zinc at the Σ9 (114)[1-10] symmetric tilt grain boundary in fcc rhodium, solute coverage of one atom per 1.23 nm² | r2SCAN (remark: this method missed its lab check) | segregation energy from a substitutional site in bulk Rh (negative if bound) (most stable site): -0.28 eV
niobium at the coincidence-lattice interface of rhodium (111) with the titanium-terminated (111) face of TiN, one solute atom per 1.00 nm², with TiN strained -0.4% and -0.4% to fit a 16:13 surface-cell match at 13.9° rotation | PBEsol (remark: not checked against measurements; an idealized interface, with no sites tried inside the TiN) | segregation energy from a substitutional site in bulk Rh (negative if bound) (most stable site): 0.11 eV
Ag at the Rh(111)/TaN(0001) coincidence interface with Ta-terminated WC-type TaN, solute at the most compressed of the Rh sites, 1.00 nm² of interface per solute, matching 16:13 surface unit cells, rotated 13.9°, TaN at 1.5% and 1.5% strain | r2SCAN (remark: not checked against measurements; an idealized interface, with no sites tried inside the TaN) | segregation energy from a substitutional site in bulk Rh (negative if bound): -0.23 eV
Cu at the coherent interface of Rh(111) with Ru(0001), substituting for Rh 3.3 Å from the interface plane, one solute atom per 0.75 nm², matched at 1:1 surface cells, rotated by 0°, Ru strained by -0.6% and -0.6% | r2SCAN (remark: not checked against measurements; an idealized interface, with no sites tried inside the Ru) | segregation energy from a substitutional site in bulk Rh (negative if bound): -0.06 eV
zinc at the coincidence-lattice interface of rhodium (111) with the aluminum-terminated (0001) face of α-phase Al$_2$O$_3$, one solute atom per 0.75 nm², with Al$_2$O$_3$ strained -2.2% and -2.2% to fit a 3:1 surface-cell match at 30° rotation | PBEsol (remark: not checked against measurements; an idealized interface, with no sites tried inside the Al2O3; the cell's two interfaces act on each other across the thin layer) | segregation energy from a substitutional site in bulk Rh (negative if bound) (most stable site): -0.25 eV
Ti at the coincidence interface of Rh(111) with two sheets of graphene, substituting on the most open Rh site, one solute atom per 0.81 nm², matched at 13:16 surface cells, rotated by 13.9°, graphene strained by -1.6% and -1.6% | r²SCAN+rVV10 (remark: not checked against measurements; an idealized interface, with no sites tried inside the graphene) | segregation energy from a substitutional site in bulk Rh (negative if bound): 0.27 eV
Ti at the coincidence interface of Rh(111) with N-terminated wurtzite AlN(000-1), one solute atom per 0.75 nm², matched at 4:3 surface cells, rotated by 30°, AlN strained by -0.1% and -0.1% | r2SCAN (remark: not checked against measurements; an idealized interface, with no sites tried inside the AlN) | segregation energy from a substitutional site in bulk Rh (negative if bound) (most stable site): -0.98 eV